HISS gives a (110)-oriented Al<sub>2</sub>SiS surface in No. 122 (3.9-Å-thick slab) a conduction band minimum below the vacuum level of 3.5 eV. r2SCAN gives a (110)-oriented LaYSc<sub>2</sub>O<sub>6</sub> surface in No. 31 (9.3-Å-thick slab) a conduction band minimum below the vacuum level of 1.3 eV. HSE06 gives a (100)-oriented ordered GeS<sub>0.5</sub>Te<sub>0.5</sub> surface in No. 11 (5.8-Å-thick slab) (remark: doubtful: the cell's symmetry or starting geometry may have kept it from a lower structure) a conduction band minimum below the vacuum level of 3.2 eV. WC gives the (010) surface of Ga4Se3Te3 in Cm (8.1 Å film) a conduction band minimum below the vacuum level of 3.8 eV.